| formula | space group | method | result |
|---|---|---|---|
| NaGeSi2As3 | C2/m | DFT-HSE06 | theoretical lowest direct bandgap 1.83 eV |
| Ca6HfO8 | #225 | DFT-HSE06 | theoretical lowest direct bandgap 5.85 eV; density ρ 4.19 g/cc; formation energy with respect to competing phases 3 meV per atom |
| BaKO6PoSc | #129 | DFT-HSE06 | theoretical lowest direct bandgap 2.66 eV |
| GaSe4SiTl | #23 | DFT-HSE06 | theoretical lowest direct bandgap 3.09 eV |